DFT results

| crystal | space group | method | ΔE<sub>f</sub> [eV per atom] |
|---|---|---|---|
| tetragonal Sc<sub>5</sub>Bi<sub>4</sub>Te | I4/m | r2SCAN+rVV10 | -1.0 |